* Mg-Zr-Ga compound MgZrGa2 [P4/mmm, #123], neutral N interstitial, 32-atom cell, from the pure elements: DFT-PBEsol formation energy E_f -0.42 eV
* Sr-Ca-Ag compound SrCa5Ag6 [P2/m, #10], neutral missing Ca atom (site 1 of 3), 24-atom cell, from the pure elements: PET-MAD-S 1.6 (machine-learned potential) formation energy E_f 0.76 eV
* Ti2Pt2GeSi [R3m], neutral Ge vacancy (site 2 of 2), 48-atom cell, from the pure elements: DFT-r2SCAN formation energy E_f 4.08 eV
* La2Rh3Ge (lanthanum rhodium germanide) [R-3m, #166], neutral missing La atom, 24-atom cell, from the pure elements: r2SCAN+SOC (remark: doubtful: it includes the strain energy of another functional's geometry) formation energy E_f 1.47 eV
* ScVF6 [Fm-3m], neutral V-on-Sc antisite, 32-atom cell, from the pure elements: TM (remark: doubtful: it includes the strain energy of another functional's geometry) formation energy E_f 3.98 eV
* Mg2AgInS4 [Cm], neutral Ag interstitial, 32-atom cell, from the pure elements: SevenNet-l3i5 (machine-learned potential) formation energy E_f 1.16 eV
* Ta2TiO6 [P42/mnm], neutral Ti vacancy, 36-atom cell, from the pure elements: DFT-HSE06 (remark: doubtful: it includes the strain energy of another functional's geometry) formation energy E_f 1.09 eV
* Ca4AuAgN2 (calcium gold silver nitride) [Pm, #6], neutral missing Ag atom, 32-atom cell, from the pure elements: DFT-PBEsol (remark: doubtful) formation energy E_f 0.25 eV
* Sc-Nb-Pd compound ScNbPd6 [P4/mmm, #123], neutral missing Nb atom, 32-atom cell, from the pure elements: DFT-PBEsol formation energy E_f 2.32 eV
* Hg3Zn5SSe7 [Pm, #6], neutral Li interstitial, 32-atom cell, from the pure elements: rev-vdW-DF2 (remark: doubtful: it includes the strain energy of another functional's geometry) formation energy E_f -0.39 eV
* Ru-Pd-Zn-Ga compound RuPdZnGa [F-43m, #216], neutral Ru-on-Zn antisite defect, 32-atom cell, from the pure elements: DFT-r2SCAN formation energy E_f 2.11 eV
* SnGe5Te6 [Cm, #8], neutral native Te interstitial, 36-atom cell, from the pure elements: WC (remark: doubtful: it includes the strain energy of another functional's geometry) formation energy E_f 1.72 eV
* C49 hafnium digermanide, neutral missing Ge atom (8-fold site), 30-atom cell, Hf-rich: DFT-PBEsol formation energy E_f 0.22 eV
* La2CdZnAs2O2 [P-4m2, #115], neutral missing Zn atom, 32-atom cell, from the pure elements: MACE-MPA-0+D3(BJ) (machine-learned potential) formation energy E_f 1.09 eV
* BaMnRhP2 (barium manganese rhodium phosphide) [I-4m2, #119], neutral missing Ba atom, 25-atom cell, from the pure elements: DFT-r2SCAN (remark: doubtful: it includes the strain energy of another functional's geometry) formation energy E_f 2.34 eV
* Cd4FeOSe4 [I-4, #82], neutral H interstitial, 30-atom cell, from the pure elements: DFT-PBEsol formation energy E_f 0.14 eV
* Sn4Sb3Te [Cmmm, #65], neutral native Sb interstitial, 32-atom cell, from the pure elements: DFT-r2SCAN formation energy E_f 1.83 eV
* Hf2TiNbSi8 [C222], neutral Hf-on-Si antisite (next to 3 Hf, 1 Nb, 9 Si and 1 Ti), 36-atom cell, from the pure elements: DFT-r2SCAN formation energy E_f 1.39 eV
* Co6ZrSi4 [P-6m2], neutral Si-on-Co antisite (12-fold site), 33-atom cell, from the pure elements: PET-OMat-S (machine-learned potential) formation energy E_f 1.00 eV
* Y3Zn4Ga4 [C2/m], neutral Zn vacancy, 33-atom cell, from the pure elements: DFT-HSE06 (remark: doubtful: it includes the strain energy of another functional's geometry) formation energy E_f 1.33 eV
* Hf2PtSe4Te2, neutral Pt-on-Se antisite (site 3 of 4) in a sheet, 27-atom cell, from the pure elements: DFT-PBEsol formation energy E_f 1.61 eV
* Ti2S3 (titanium(III) sulfide) [P-31c, #163], neutral missing Ti atom (site 2 of 3), 40-atom cell, Ti-rich: PET-OMat-S (machine-learned potential) formation energy E_f 2.47 eV
* Ba-Sr compound Ba3Sr [Cmcm, #63], neutral missing Ba atom (next to 8 Ba), 32-atom cell, Sr-rich: DFT-PBEsol formation energy E_f 1.05 eV
* Pb5S4Te [Immm, #71], neutral missing Pb atom (site 1 of 3), 30-atom cell, from the pure elements: r2SCAN+rVV10 formation energy E_f 2.16 eV